DFT results

formula & symmetry & system & method & WF [eV] \\
\hline
trigonal Mo3S2Se2Te2 & P3m1 & (0001) surface plane, terminated by Se over Mo, Se and Te & r2SCAN+rVV10 & 4.69 \\
tetragonal PRu2SiSr & I4mm & (001) surface plane, terminated by P over 2 Ru & r2SCAN & 5.35 \\
tetragonal LuPd2Si2 & I4/mmm & (101) surface plane, terminated by a half layer of Lu over Pd & r2SCAN & 3.69 \\
hexagonal B2Ru3Yb & P6/mmm & (10-10) surface plane, terminated by YbRu over B & r2SCAN & 3.77 \\
monoclinic MoZr5 & C2/m & (001) surface plane, terminated by Zr over Zr and Zr & r2SCAN & 3.30 \\
CeRhSi3 & I4mm & (101) surface, ending in half a plane of Ce over Si & r2SCAN & 2.85 \\
rhombohedral Te3Zr2 & R-3 & (2-1-13) surface plane, terminated by Te (out of Zr3Te2) over Zr & r2SCAN+rVV10 & 4.51 \\
Y3HfN4 & Cmmm & (110) surface, ending in half a plane of Y over 2 N & r2SCAN & 3.34 \\
orthorhombic Si2Te & Cmcm & (010) surface plane, terminated by Te over Si & r2SCAN+rVV10 & 4.13 \\
tetragonal LaSe2 (lanthanum diselenide) & P4/nmm & (111) surface plane, terminated by La over Se & r2SCAN+rVV10 & 4.50 \\
Ti4C3O & R-3m & (0001) surface, ending in half a plane of O over Ti & r2SCAN & 4.45 \\
hexagonal Al3CaPd2 & P6/mmm & (10-10) surface plane, terminated by a half layer of Al over Pd & r2SCAN & 4.16 \\
orthorhombic Ag3GaLa2 & Pmm2 & (001) surface plane, terminated by La over Ga & r2SCAN & 2.28 \\
L12 PdCu3 & Pm-3m & (111) surface, ending in PdCu3 over PdCu3 & r2SCAN & 4.78 \\
sodalite-type Mg4N12P6S & - & (211) surface plane, terminated by a half layer of N over 2 P & r2SCAN & 6.37 \\
orthorhombic Co2InPr & Pmma & (001) surface plane, terminated by In over Pr & r2SCAN & 3.54 \\
hexagonal CsK2 & P63/mmc & (0001) surface plane, terminated by 3 K over Cs & r2SCAN & 2.28 \\
tetragonal B25Mg2 & P-4n2 & (100) surface plane, terminated by Mg2B over 2 B & r2SCAN & 3.48 \\
monoclinic B4Ni5Pr2 & C2/m & (110) surface plane, terminated by B over Ni & r2SCAN & 3.41 \\
Zr2TaC2 & C2/c & (010) surface, ending in Zr over ZrC2 & r2SCAN & 2.60 \\
HoPdIn & P-62m & (11-20) surface, ending in 2 Ho over In & r2SCAN & 3.55 \\
tetragonal Ag2Sc & I4/mmm & (101) surface plane, terminated by a half layer of Ag over Ag & r2SCAN & 4.00 \\
tetragonal NiO6ReSr2 & I4/m & (001) surface plane, terminated by a half layer of Sr2O2 over NiReO4 & r2SCAN & 2.42 \\
2H-CuInO2 & P63/mmc & (10-11) surface, ending in half a plane of In over O & r2SCAN & 4.87 \\